At the r2SCAN level, an ordered alloy with Fe on 1 of 8 Al sites in AlN in P63mc (wurtzite structure, neutral Al7FeN8 cell of symmetry P3m1, in shear on (10-10) along [-12-10], other stresses relaxed) shows a net magnetic moment of the 16-atom cell under a shear strain of 0% of 5 μB, a net magnetic moment of the 16-atom cell under a shear strain of 1.4% of 5 μB, a net magnetic moment of the 16-atom cell under a shear strain of 3.5% of 5 μB, a net magnetic moment of the 16-atom cell under a shear strain of 7% of 5 μB, a net magnetic moment of the 16-atom cell under a shear strain of 10.5% of 5 μB and a net magnetic moment of the 16-atom cell under a shear strain of 14% of 5 μB.